Computed values

| formula | symmetry | theory | energy of mixing from Sc2As and Hf2As in the P4/nmm structure [meV/atom] |
|---|---|---|---|
| HfScAs | Pmm2 | SevenNet-0 (machine-learned potential) | 24.78 |